GaEt3 adsorbed on bare Rh(111), coverage 1.01 per nm², intact by r2SCAN+rVV10 (remark: at best metastable, as a reacted form is lower in r2SCAN+rVV10) → shortest H(adsorbate)-Rh(surface) bond length 2.04 Å, largest-magnitude change in C-H bond length on adsorption (signed) 0.032 Å, largest Δd(C-C) on adsorption -0.010 Å